compound; system; theory; remark; result
SiH₃N(CH₃)₂(ads) → SiH₂N(CH₃)₂(ads) + H(ads) on NbSi₂(10-12) (Si termination, Br precoverage 6.5 nm⁻²); 1.53 nm² cell; harmonic transition-state theory on RPBE//rev-vdW-DF2; "the surface itself rearranges; the layer rearranges into a higher form than its reference, and a lower one may exist; getting through the layer probably has a higher barrier; may be too fast, as any rise to the separated fragments isn't counted; the reactant is unbound in this method, so this means little"; "log10(kf/s⁻¹) at 200 °C -8.6; log10(kf/s⁻¹) at 300 °C -5.5; log10(kf/s⁻¹) at 400 °C -3.3"
CHCH(CH)O* dissociation into CHCHO* and CH* on Rh(100); -; harmonic transition-state theory on RPBE//rev-vdW-DF2; -; "log10(kf/s⁻¹) at 200 °C 8.5; log10(kf/s⁻¹) at 300 °C 9.4; log10(kf/s⁻¹) at 400 °C 10.0; log10 of the reverse rate constant in s⁻¹ at 300 °C, per site at unit coverages -5.3"
SiHCl₂–H bond-breaking step SiH₂Cl₂* → SiHCl₂* + H* on Si-terminated Mo₃Si(110) with 3.0 CO nm⁻² preadsorbed; 1.35 nm² cell; harmonic transition-state theory on optB88-vdW//rev-vdW-DF2; "the same calculation in rev-vdW-DF2 missed its lab check on clean surfaces' barriers; an adsorbed state may be short-lived; it may split as it lands"; "log10(kf/s⁻¹) at 200 °C 11.7; log10(kf/s⁻¹) at 300 °C 12.0; log10(kf/s⁻¹) at 400 °C 12.2"
the reaction Si(CH3)3(N(C(CH3)(NCH3))(CH3))* → Me-amd* + Si(CH3)3* on Ni(111); Me-amd: N,N'-dimethylacetamidinate; harmonic transition-state theory on optB88-vdW//rev-vdW-DF2; the same calculation in rev-vdW-DF2 missed its lab check on barriers; "log10(kf/s⁻¹) at 200 °C 2.9; log10(kf/s⁻¹) at 300 °C 4.7; log10(kf/s⁻¹) at 400 °C 6.0; log10 of the reverse rate constant in s⁻¹ at 300 °C, per site at unit coverages -2.6; base-10 logarithm of the reactive sticking coefficient at 300 °C -3.5"
the reaction SiIN(C(CH3)(NCH3))(CH3)* → SiN(C(CH3)(NCH3))(CH3)* + I* on Ni/Si-terminated NiSi(010) (axes b < a < c); -; harmonic transition-state theory on optB88-vdW//rev-vdW-DF2; the same calculation in rev-vdW-DF2 missed its lab check on barriers; "log10(kf/s⁻¹) at 200 °C 11.1; log10(kf/s⁻¹) at 300 °C 11.3; log10(kf/s⁻¹) at 400 °C 11.4; log10 of the reverse rate constant in s⁻¹ at 300 °C, per site at unit coverages 9.7"
reaction TiCpCl3* → Ti(cyclo[CCHCHCHCH])Cl3* + H* on Si-terminated C54-TiSi2(111) precovered with 5.1 I per nm²; 1.36 nm² cell; harmonic transition-state theory on RPBE//rev-vdW-DF2; "the barrier may be too high, as the path starts above the reactants' lowest state; the surface itself rearranges; the layer rearranges into a higher form than its reference, and a lower one may exist; may be too fast, as any rise to the separated fragments isn't counted; the reactant is unbound in this method, so this means little"; "log10(kf/s⁻¹) at 200 °C -14.6; log10(kf/s⁻¹) at 300 °C -9.9; log10(kf/s⁻¹) at 400 °C -6.7"
CH₃OH* → CH₃O* + H* on Mo(321) precovered with 10.8 F/nm²; 1.11 nm² cell; harmonic transition-state theory on r2SCAN+rVV10//rev-vdW-DF2; the same calculation in rev-vdW-DF2 missed its lab check on clean surfaces' barriers; "log10(kf/s⁻¹) at 200 °C 9.2; log10(kf/s⁻¹) at 300 °C 10.0; log10(kf/s⁻¹) at 400 °C 10.5; log10 of the reverse rate constant in s⁻¹ at 300 °C, per site at unit coverages 0.5"
decomposition of chemisorbed or physisorbed SiCl₂CH₃ to surface-bound SiClCH₃ and Cl on Co/Si-terminated CoSi₂(110); -; harmonic transition-state theory on RPBE//rev-vdW-DF2; -; "log10(kf/s⁻¹) at 200 °C 9.7; log10(kf/s⁻¹) at 300 °C 10.1; log10(kf/s⁻¹) at 400 °C 10.4; log10 of the reverse rate constant in s⁻¹ at 300 °C, per site at unit coverages 10.4"
reaction Al(EtCp)I* → AlI* + (EtCp)* on Al/Co-terminated CoAl(110); -; harmonic transition-state theory on optB88-vdW//rev-vdW-DF2; "the same calculation in rev-vdW-DF2 missed its lab check on barriers; an adsorbate's ring lies on the surface, and has nearly left its metal"; "log10(kf/s⁻¹) at 200 °C 7.8; log10(kf/s⁻¹) at 300 °C 8.7; log10(kf/s⁻¹) at 400 °C 9.4"
the reaction ScCp2Cl* → ScCp2* + Cl* on Sc/Si-terminated ScSi(010) (axes c < a < b); -; harmonic transition-state theory on r2SCAN+rVV10//rev-vdW-DF2; the same calculation in rev-vdW-DF2 missed its lab check on barriers; "log10(kf/s⁻¹) at 200 °C 9.6; log10(kf/s⁻¹) at 300 °C 10.1; log10(kf/s⁻¹) at 400 °C 10.5; log10 of the reverse rate constant in s⁻¹ at 300 °C, per site at unit coverages 9.1; base-10 logarithm of the reactive sticking coefficient at 300 °C 0.0"
elementary step Si₂H₆(ads) → SiH₃SiH₂(ads) + H(ads) on CsCl-structured RuSi(110) terminated by both Ru and Si, at a trimethylenemethane precoverage of 2.1 nm⁻²; 0.97 nm² cell, tmm: trimethylenemethane; harmonic transition-state theory on RPBE//rev-vdW-DF2; "an adsorbate has partly split; it may split as it lands"; "log10(kf/s⁻¹) at 200 °C 7.9; log10(kf/s⁻¹) at 300 °C 8.8; log10(kf/s⁻¹) at 400 °C 9.5"
reaction Ir(C2H4)2(acac)* + O* → Ir(C2H4)2* + CH3C(O)2CHC(CH3)O* on Ir(211) precovered with 7.7 O per nm²; 1.82 nm² cell, acac: acetylacetonate; harmonic transition-state theory on optB88-vdW//rev-vdW-DF2; "the same calculation in rev-vdW-DF2 missed its lab check on clean surfaces' barriers; the barrier may be too high, as the path starts above the reactants' lowest state; the path may rise further; only an estimate, as no saddle converged; may be too fast, as any rise to the separated fragments isn't counted"; "common logarithm of the rate constant of the forward reaction in s⁻¹ per site, at 200 °C and unit coverages -17.9; common logarithm of the rate constant of the forward reaction in s⁻¹ per site, at 300 °C and unit coverages -12.8; common logarithm of the rate constant of the forward reaction in s⁻¹ per site, at 400 °C and unit coverages -9.3"
the reaction Zr(CH3CH(CH2)CH3)CpCl2* + H* → ZrCpCl2* + CH3CH(CH3)CH3* on Al-terminated D023-ZrAl3(110); -; harmonic transition-state theory on rev-vdW-DF2; this method missed its lab check on barriers; "common logarithm of the rate constant of the forward reaction in s⁻¹ per site, at 200 °C and unit coverages 6.1; common logarithm of the rate constant of the forward reaction in s⁻¹ per site, at 300 °C and unit coverages 7.4; common logarithm of the rate constant of the forward reaction in s⁻¹ per site, at 400 °C and unit coverages 8.2; log10 of the reverse rate constant in s⁻¹ at 300 °C, per site at unit coverages -2.2"
H loss from Si₂H₆* to form SiH₃SiH₂* and H* on the Si-terminated (112) facet of tetragonal-phase WSi₂ already carrying 14.5 Si adatoms per nm²; 1.24 nm² cell; harmonic transition-state theory on r2SCAN+rVV10//rev-vdW-DF2; "the same calculation in rev-vdW-DF2 missed its lab check on clean surfaces' barriers; the surface itself rearranges; the layer rearranges into a lower form than its reference; an adsorbed state may be short-lived; the search may have missed a lower arrangement of the layer"; "log10(kf/s⁻¹) at 200 °C 8.0; log10(kf/s⁻¹) at 300 °C 8.6; log10(kf/s⁻¹) at 400 °C 9.1"
the reaction CH3OH* → CH3O* + H* on Ru(0001) precovered with 5.9 C2H5 per nm²; 1.02 nm² cell; harmonic transition-state theory on RPBE//rev-vdW-DF2; the reactant is unbound in this method, so this means little; "log10(kf/s⁻¹) at 200 °C -1.7; log10(kf/s⁻¹) at 300 °C 0.6; log10(kf/s⁻¹) at 400 °C 2.2"
step MoO₂Cl₂* + SiI₃* → MoO₂Cl* + SiClI₃* on the Mo/Si-terminated (110) facet of tetragonal MoSi₂; -; harmonic transition-state theory on r2SCAN+rVV10//rev-vdW-DF2; the same calculation in rev-vdW-DF2 missed its lab check on barriers; "common logarithm of the rate constant of the forward reaction in s⁻¹ per site, at 200 °C and unit coverages 0.4; common logarithm of the rate constant of the forward reaction in s⁻¹ per site, at 300 °C and unit coverages 2.6; common logarithm of the rate constant of the forward reaction in s⁻¹ per site, at 400 °C and unit coverages 4.1; log10 of the reverse rate constant in s⁻¹ at 300 °C, per site at unit coverages 7.8"
the reaction AlI2* → AlI* + I* on Al/Cu-terminated θ-CuAl2(101); -; harmonic transition-state theory on optB88-vdW//rev-vdW-DF2; the same calculation in rev-vdW-DF2 missed its lab check on barriers; "log10(kf/s⁻¹) at 200 °C 9.6; log10(kf/s⁻¹) at 300 °C 10.1; log10(kf/s⁻¹) at 400 °C 10.5; log10 of the reverse rate constant in s⁻¹ at 300 °C, per site at unit coverages 8.8"
reaction Ni(CH2CHCH2)(Cp)* → Ni(cyclo[CCHCHCHCH])(CH2CHCH2)* + H* on Al/Ni-terminated NiAl(110) precovered with 2.1 CH3CH(CH2)CH3 per nm²; 0.94 nm² cell; harmonic transition-state theory on r2SCAN+rVV10//rev-vdW-DF2; "the same calculation in rev-vdW-DF2 missed its lab check on clean surfaces' barriers; may be too fast, as any rise to the separated fragments isn't counted"; "log10(kf/s⁻¹) at 200 °C 4.6; log10(kf/s⁻¹) at 300 °C 6.0; log10(kf/s⁻¹) at 400 °C 7.0; log10 of the reactive sticking coefficient at 300 °C, neglecting site blocking by the layer -4.1"
SiClF₂* → SiF₂* + Cl* on Si-terminated ZrSi₂(021) (c < a < b); -; harmonic transition-state theory on rev-vdW-DF2; this method missed its lab check on barriers; "log10(kf/s⁻¹) at 200 °C 6.8; log10(kf/s⁻¹) at 300 °C 7.7; log10(kf/s⁻¹) at 400 °C 8.4; log10 of the reverse rate constant in s⁻¹ at 300 °C, per site at unit coverages 2.8"
decomposition of adsorbed HCO to adsorbed CO and adsorbed H on silicon-terminated HfSi(210) (indexed with b < c < a); -; harmonic transition-state theory on optB88-vdW//rev-vdW-DF2; the same calculation in rev-vdW-DF2 missed its lab check on barriers; "log10(kf/s⁻¹) at 200 °C 7.4; log10(kf/s⁻¹) at 300 °C 8.5; log10(kf/s⁻¹) at 400 °C 9.3; log10 of the reverse rate constant in s⁻¹ at 300 °C, per site at unit coverages 9.3"
Ta(CH₃O)₄* dissociation into Ta(CH₃O)₃* + CH₃O* on the nitrogen-terminated (10-11) surface of ε-TaN; -; harmonic transition-state theory on r2SCAN+rVV10//rev-vdW-DF2; the same calculation in rev-vdW-DF2 missed its lab check on barriers; "log10(kf/s⁻¹) at 200 °C 6.9; log10(kf/s⁻¹) at 300 °C 8.2; log10(kf/s⁻¹) at 400 °C 9.1; log10 of the reverse rate constant in s⁻¹ at 300 °C, per site at unit coverages 5.1"
adsorbed Ni(C₂H₅)Cl + adsorbed H → adsorbed NiCl + adsorbed C₂H₆ on Al-terminated Ni₂Al₃(10-11); -; harmonic transition-state theory on rev-vdW-DF2; "this method missed its lab check on barriers; the saddle is only one stage's, and another may be higher; DFT didn't follow the whole path"; "common logarithm of the rate constant of the forward reaction in s⁻¹ per site, at 200 °C and unit coverages 2.8; common logarithm of the rate constant of the forward reaction in s⁻¹ per site, at 300 °C and unit coverages 4.6; common logarithm of the rate constant of the forward reaction in s⁻¹ per site, at 400 °C and unit coverages 5.9; log10 of the reverse rate constant in s⁻¹ at 300 °C, per site at unit coverages 4.6"
isomerization of cyclic C(CC)CCHCHCH(ads) to CCHCHCHCCC(ads) over Al/Ru-terminated RuAl (110); -; harmonic transition-state theory on rev-vdW-DF2; this method missed its lab check on barriers; "log10(kf/s⁻¹) at 200 °C 4.0; log10(kf/s⁻¹) at 300 °C 5.8; log10(kf/s⁻¹) at 400 °C 7.1; 300 °C reverse rate constant, log10(k/s⁻¹) 5.8"
reaction Hf(MeCp)2(NH)* → Hf(MeCp)2N* + H* on Hf/N-terminated HfN(100); -; harmonic transition-state theory on RPBE//rev-vdW-DF2; an adsorbate's ring lies on the surface, and has nearly left its metal; "log10(kf/s⁻¹) at 200 °C -4.8; log10(kf/s⁻¹) at 300 °C -1.7; log10(kf/s⁻¹) at 400 °C 0.6; log10 of the reverse rate constant in s⁻¹ at 300 °C, per site at unit coverages -1.6"